## clean a-HfO<sub>2</sub> surface, reaction Ru(tmm)(CO)3 → Ru(tmm)(CO)2* + CO (Ru(tmm)(CO)3 = tricarbonyl(trimethylenemethane)ruthenium) at a full inhibitor layer of aniline (bound by aniline → C6H6N* + H*; 1.7 per nm²), less one molecule per cell,, 1.19 nm² cell, gas at 10 Pa
transition-state theory on optB88-vdW//r²SCAN+rVV10 results
remark: not checked against measurements; one patch of a glass that a learned potential made; the reference layer relaxed to a lower form; with estimated vibrations
log10 of the net rate per site in s⁻¹, ignoring competing reactions (150 °C): -4.7
log10 of the net rate per site in s⁻¹, ignoring competing reactions (250 °C): -3.9
log10 of the net rate per site in s⁻¹, ignoring competing reactions (350 °C): -3.4

## amorphous SiO2 with 4.1 OH per nm², tricarbonyl(trimethylenemethane)ruthenium adsorbed on a full inhibitor layer of (dimethylamino)dimethyl(octyl)silane (bound by SiMe2(nOct)(NMe2) + H* → SiC10H23* + C2H7N; 2.8 per nm²), 1.45 nm² cell, gas at 10 Pa
transition-state theory on rev-vdW-DF2//r²SCAN+rVV10 results
remark: not checked against measurements; one patch of a glass that a learned potential made; the slab has a lower form; with estimated vibrations
log10 of the equilibrium fractional coverage by the intact molecule, ignoring reactions (250 °C): -7.8

## clean TiN(100), reaction Mo(CO)6 → Mo(CO)5* + CO* at a full inhibitor layer of iodoethane (bound by EtI → C2H5* + I*; 1.7 per nm²), less one molecule per cell,, 1.78 nm² cell, gas at 10 Pa
transition-state theory on rev-vdW-DF2//r²SCAN+rVV10 results
remark: not checked against measurements; from a constrained structure, not a true saddle; its electronic state is in doubt; the product can fall back, so it assumes a further step that takes 1 s; with estimated vibrations
log10 of the net rate per site in s⁻¹, ignoring competing reactions (150 °C): -6.6
log10 of the net rate per site in s⁻¹, ignoring competing reactions (250 °C): -8.3
log10 of the net rate per site in s⁻¹, ignoring competing reactions (350 °C): -9.5

## Ru (0001), bare, tricarbonyl(trimethylenemethane)ruthenium adsorbed on a full inhibitor layer of butanoic acid (bound by nPrCOOH → C4H7O2* + ½ H2; 6.3 per nm²), less one molecule per cell,, 1.57 nm² cell, gas at 10 Pa
transition-state theory on r²SCAN+rVV10 results
remark: not checked against measurements; with estimated vibrations
log10 of the equilibrium fractional coverage by the intact molecule, ignoring reactions (250 °C): -10.8